First-principles data

dehydrated amorphous SiO2 surface exposing strained silicon atoms and bearing 1.4 free OH groups per square nanometer, C atom (in C4H8O; bonded to 2 H and 2 C; one of 2 alike) of reacted butanal (inserted into a surface Si-O bond), surface coverage 0.69 nm⁻²
functional: r²SCAN ΔSCF on r²SCAN+rVV10 geometries
remark: not checked against measurements; one small patch, and a learned potential made the glass; the surface is metastable, as it has a lower form; other products may be lower
core-level C 1s binding-energy shift (relative to C bonded to 2 H and 2 C in gaseous butanal, a mean over 2 such atoms): -0.71 eV
initial-state part of the C 1s shift (relative to C bonded to 2 H and 2 C in gaseous butanal, a mean over 2 such atoms): 0.11 eV
final-state (screening) part of the C 1s shift (relative to C bonded to 2 H and 2 C in gaseous butanal, a mean over 2 such atoms): -0.82 eV

hydroxylated anatase TiO2(001), with 4.7 terminal OH per nm², C atom (in C11H24N3Zr; bonded to 3 H and N; one of 6 alike) of reacted ZrCp(NMe2)3 (turned into C11H24N3Zr (with H from the slab, on O)), coverage 0.78 per nm²
functional: r²SCAN ΔSCF on r²SCAN+rVV10 geometries
remark: not checked against measurements; the real surface's full reconstruction is left out; other products may be lower
core-level C 1s binding-energy shift (relative to C bonded to 3 H and N in gaseous ZrCp(NMe2)3): -0.15 eV
initial-state part of the C 1s shift (relative to C bonded to 3 H and N in gaseous ZrCp(NMe2)3): 0.75 eV
final-state (screening) part of the C 1s shift (relative to C bonded to 3 H and N in gaseous ZrCp(NMe2)3): -0.90 eV

hydroxylated (-111) face of monoclinic-phase ZrO2 bearing 4.5 bridging OH groups per square nanometer, C atom (in C6H18N3Ti; bonded to 3 H and N; one of 6 alike) of the adsorbed product of the step O-H* + Ti(NMe2)4 → O-Ti(NMe2)3* + HNMe2, surface coverage 0.75 nm⁻²
functional: HSE06 ΔSCF on r²SCAN+rVV10 geometries
remark: not checked against measurements; the product may have lower forms
core-level C 1s binding-energy shift (relative to C bonded to 3 H and N in gaseous Ti(NMe2)4, a mean over 8 such atoms): -0.84 eV

fluorinated (111) surface of cubic bixbyite In2O3 with 3.4 bridging F atoms per nm², C atom (in C5H7O2; bonded to H and 2 C) of reacted acetylacetone (enol) (split into C5H7O2 (on In) and H (on O)), surface coverage 0.56 nm⁻²
functional: r²SCAN ΔSCF on r²SCAN+rVV10 geometries
remark: not checked against measurements; other products may be lower
core-level C 1s binding-energy shift (relative to C bonded to H and 2 C in gaseous Hacac): -0.59 eV
initial-state part of the C 1s shift (relative to C bonded to H and 2 C in gaseous Hacac): 0.60 eV
final-state (screening) part of the C 1s shift (relative to C bonded to H and 2 C in gaseous Hacac): -1.19 eV

N-incorporated SiO2 on 4H-SiC(11-20), C atom (bonded to 4 Si at 1.86 to 1.93 Å; 3.7 Å from the defect's centre; 3.8 Å into the 4H-SiC from the interface) at interstitial H (charge -1; 6.8 Å into the 4H-SiC from the interface) in a stack
functional: HSE06 ΔSCF
remark: atoms' shifts narrowly missed their lab check; one small model of the interface
core-level C 1s binding-energy shift (relative to the same atom without the defect): -0.57 eV

Ge(100)-p(2×2) (clean, buckled dimers), C atom (in C2H6N; bonded to 3 H and N; one of 2 alike) of the adsorbed product of the step Sn(NMe2)4 → Sn(NMe2)3* + NMe2*, surface coverage 0.78 nm⁻²
functional: r²SCAN ΔSCF on r²SCAN+rVV10 geometries
remark: not checked against measurements; the product may have lower forms
core-level C 1s binding-energy shift (relative to C bonded to 3 H and N in gaseous Sn(NMe2)4): -0.87 eV
initial-state part of the C 1s shift (relative to C bonded to 3 H and N in gaseous Sn(NMe2)4): 0.85 eV
final-state (screening) part of the C 1s shift (relative to C bonded to 3 H and N in gaseous Sn(NMe2)4): -1.72 eV

pristine tungsten (110) substrate, C atom (in C5H7O2; bonded to H and 2 C, and to W of the surface) of the adsorbed product of the step Cu(acac)2 → Cu(acac)* + acac*, surface coverage 0.88 nm⁻²
functional: RPBE ΔSCF on r²SCAN+rVV10 geometries
remark: not checked against measurements; the product may have lower forms
core-level C 1s binding-energy shift (relative to C bonded to 4 H in gaseous CH4, after adding the adsorbate-free surface's work function): -1.96 eV

pristine molybdenum (110) substrate, C atom (bonded to H and 2 C, and to 2 Mo of the surface; one of 2 alike) of intact adsorbed (benzene)(1,3-cyclohexadiene)ruthenium, surface coverage 0.89 nm⁻²
functional: PBEsol ΔSCF on r²SCAN+rVV10 geometries
remark: not checked against measurements; partly dissociated, with a bond stretched by over 18%
core-level C 1s binding-energy shift (relative to C bonded to H, 2 C and Ru in gaseous Ru(C6H6)(chd), a weighted mean over 7 such atoms, after adding the adsorbate-free surface's work function): -0.66 eV

hydroxyl-covered (0001) face of alpha-Al2O3 bearing 15.3 bridged OH groups per square nanometre, C atom (in a molecule with no bond to the surface; bonded to 3 H and N; one of 10 alike) of intact adsorbed Ta(NMe2)5, surface coverage 0.73 nm⁻²
functional: r²SCAN ΔSCF on r²SCAN+rVV10 geometries
remark: not checked against measurements
core-level C 1s binding-energy shift (relative to C bonded to 3 H and N in gaseous Ta(NMe2)5): -0.81 eV
initial-state part of the C 1s shift (relative to C bonded to 3 H and N in gaseous Ta(NMe2)5): -0.12 eV
final-state (screening) part of the C 1s shift (relative to C bonded to 3 H and N in gaseous Ta(NMe2)5): -0.69 eV

bare cubic TaN(100), distorted, C atom (bonded to 3 H and C; one of 4 alike) of intact adsorbed SiH3(NiPr2), coverage 0.65 per nm²
functional: r²SCAN ΔSCF on r²SCAN+rVV10 geometries
remark: not checked against measurements; the thin slab distorts; the surface is metastable, as it has a lower form; the slab is probably too thin, so it may be 0.4 eV off; at best metastable, as a reacted form is lower; the hole is probably overscreened in this small cell
core-level C 1s binding-energy shift (relative to C bonded to 3 H and C in gaseous SiH3(NiPr2), after adding the adsorbate-free surface's work function): -1.35 eV
final-state (screening) part of the C 1s shift (relative to C bonded to 3 H and C in gaseous SiH3(NiPr2), after adding the adsorbate-free surface's work function): -1.64 eV

clean GaN(10-10), C atom (in CH3Al; bonded to 3 H and Al) of reacted AlMe3 (split into CH3Al (on Ga and N) and 2 × CH3 (on Ga)), surface coverage 1.01 nm⁻²
functional: PBEsol ΔSCF on r²SCAN+rVV10 geometries
remark: not checked against measurements; other products may be lower
core-level C 1s binding-energy shift (relative to C bonded to 3 H and Al in gaseous AlMe3): -0.26 eV

clean wurtzite ZnO(10-10), C atom (in C6H18HfN3; bonded to 3 H and N; one of 6 alike) of the adsorbed product of the step Hf(NMe2)4 → Hf(NMe2)3* + NMe2*, surface coverage 0.75 nm⁻²
functional: HSE06 ΔSCF on r²SCAN+rVV10 geometries
remark: not checked against measurements; the product may have lower forms
core-level C 1s binding-energy shift (relative to C bonded to 3 H and N in gaseous Hf(NMe2)4, a mean over 8 such atoms): -0.13 eV

bare TiN(100), C atom (in C4H12NSi; bonded to 3 H and C; one of 3 alike) of the adsorbed product of the step SiH2(NHtBu)2 → SiH2(NHtBu)* + NHtBu*, coverage 0.86 per nm²
functional: RPBE ΔSCF on r²SCAN+rVV10 geometries
remark: not checked against measurements; the program warned about the relaxation's electronic state; the product may have lower forms; the hole is probably overscreened in this small cell
core-level C 1s binding-energy shift (relative to C bonded to 3 H and C in gaseous SiH2(NHtBu)2, after adding the adsorbate-free surface's work function): -1.27 eV

clean β-Si3N4(0001) slab, C atom (in C5H7O2; bonded to 3 H and C; one of 2 alike) of reacted acetylacetone (enol) (split into C5H7O2 (on N and Si) and H (on N)), surface coverage 0.67 nm⁻²
functional: PBEsol ΔSCF on r²SCAN+rVV10 geometries
remark: not checked against measurements; the surface is metastable, as it has a lower form; other products may be lower
core-level C 1s binding-energy shift (relative to C bonded to 3 H and C in gaseous Hacac, a mean over 2 such atoms): -0.93 eV

pristine titanium (0001) substrate, C atom (in C2H6N; bonded to 3 H and N, and to 2 Ti of the surface) of reacted SiMe2(NMe2)2 (split into C4H10NSi (on Ti), 2 × H (on Ti) and C2H6N (on Ti)), surface coverage 0.84 nm⁻²
functional: RPBE ΔSCF on r²SCAN+rVV10 geometries
remark: not checked against measurements; other products may be lower
core-level C 1s binding-energy shift (relative to C bonded to 3 H and N in gaseous SiMe2(NMe2)2, after adding the adsorbate-free surface's work function): -0.75 eV

(0001) surface of AlN with three fluorine atoms for every four outermost aluminum atoms, C atom (bonded to H, N and C; C-N 1.35 Å, C-C 1.37 Å) of intact adsorbed pyridine, surface coverage 1.00 nm⁻²
functional: PBEsol ΔSCF on r²SCAN+rVV10 geometries
remark: not checked against measurements; the slab has an unscreened polarization field; a bond of the surface opens
core-level C 1s binding-energy shift (relative to C bonded to H, N and C in gaseous pyridine): 0.47 eV

(111) surface of iridium with 25% of its fcc hollows occupied by oxygen in a 2×2 superstructure, C atom (bonded to 3 H and C; one of 2 alike) of intact adsorbed SiH3(NEt2), surface coverage 0.98 nm⁻²
functional: RPBE ΔSCF on r²SCAN+rVV10 geometries
remark: not checked against measurements; at best metastable, as a reacted form is lower
core-level C 1s binding-energy shift (relative to C bonded to 3 H and C in gaseous SiH3(NEt2), after adding the adsorbate-free surface's work function): -0.75 eV

Ru(0001), with a quarter layer of O in hcp hollows (2×2), C atom (bonded to 3 C and Ru; one of 3 alike) of intact adsorbed (2,4-dimethylpentadienyl)(ethylcyclopentadienyl)ruthenium, coverage 0.99 per nm²
functional: r²SCAN ΔSCF on r²SCAN+rVV10 geometries
remark: not checked against measurements
core-level C 1s binding-energy shift (relative to C bonded to 3 C and Ru in gaseous Ru(EtCp)(dmpd), a mean over 3 such atoms, after adding the adsorbate-free surface's work function): 0.36 eV
initial-state part of the C 1s shift (relative to C bonded to 3 C and Ru in gaseous Ru(EtCp)(dmpd), a mean over 3 such atoms, after adding the adsorbate-free surface's work function): 1.99 eV
final-state (screening) part of the C 1s shift (relative to C bonded to 3 C and Ru in gaseous Ru(EtCp)(dmpd), a mean over 3 such atoms, after adding the adsorbate-free surface's work function): -1.63 eV

OH/H-terminated Si0.5Ge0.5(100) (OH on Si and H on Ge of each dimer, alternating sides along the row), C atom (in C4F6; bonded to 2 F and C) of reacted hexafluorobutadiene (inserted into a surface Ge-Si bond), surface coverage 0.82 nm⁻²
functional: PBEsol ΔSCF on r²SCAN+rVV10 geometries
remark: not checked against measurements; one random arrangement of the alloy; other products may be lower; less sure, as electrons probably drifted into a level that the hole pulls down
core-level C 1s binding-energy shift (relative to C bonded to 2 F and C in gaseous C4F6): -2.16 eV

bare Pt(111), C atom (in CH3; bonded to 3 H, and to Pt of the surface) of the adsorbed product of the step GaMe3 → GaMe2* + Me*, coverage 0.94 per nm²
functional: PBEsol ΔSCF on r²SCAN+rVV10 geometries
remark: not checked against measurements; the program warned about the relaxation's electronic state; the product may have lower forms
core-level C 1s binding-energy shift (relative to C bonded to 3 H and Ga in gaseous GaMe3, after adding the adsorbate-free surface's work function): -0.84 eV

Si(100)-(2×1), with one F on each dimer atom, C atom (in C2H6N; bonded to 3 H and N; one of 2 alike) of reacted Ti(NMe2)4 (split into C6H18FN3Ti (with F from the slab, with no bond to the surface) and C2H6N (on Si)), coverage 0.85 per nm²
functional: PBEsol ΔSCF on r²SCAN+rVV10 geometries
remark: not checked against measurements; other products may be lower
core-level C 1s binding-energy shift (relative to C bonded to 3 H and N in gaseous Ti(NMe2)4, a mean over 8 such atoms): 0.31 eV

4H-SiC (P63mc), N on C's site next to Si on C's site, 4H polytype, charge -1, on the C site with 4 Si at 1.89 Å and the C site with 4 Si at 1.88 to 1.90 Å, atom: C with 4 Si at 1.85 to 1.90 Å, 3.0 Å from the defect
functional: PBEsol ΔSCF on r²SCAN geometries
remark: such values missed their lab check
core-level C 1s binding-energy shift (relative to the same site in the perfect crystal): -0.74 eV
core-level C 1s binding-energy shift (relative to the mean over C's sites in the perfect crystal): -0.77 eV

bare Al(111), C atom (in C6H5CoO; bonded to H, 2 C and Co; one of 5 alike) of the adsorbed product of the step CoCp(CO)2 → Co(C5H5)(CO)* + CO*, coverage 0.91 per nm²
functional: RPBE ΔSCF on r²SCAN+rVV10 geometries
remark: not checked against measurements; the product may have lower forms; a charge-transfer final state, so the main line may lie higher
core-level C 1s binding-energy shift (relative to C bonded to H, 2 C and Co in gaseous CoCp(CO)2, after adding the adsorbate-free surface's work function): -1.92 eV

amorphous HfO2 with 6.7 F atoms/nm², C atom (bonded to 3 H and C; one of 2 alike) of intact adsorbed iPrOH, surface coverage 0.84 nm⁻²
functional: HSE06 ΔSCF on r²SCAN+rVV10 geometries
remark: not checked against measurements; one small patch, and a learned potential made the glass; the surface is metastable, as it has a lower form; a bond of the surface opens
core-level C 1s binding-energy shift (relative to C bonded to 3 H and C in gaseous iPrOH, a mean over 2 such atoms): 0.21 eV